Simulation summary

[r2SCAN] Cu8ZnBe3O16 [P-4m2]: volume per atom = 9 Å³ per atom
[r2SCAN] LiBa2Sr2AlMo2O12 [I41/amd]: volume per atom = 12 Å³ per atom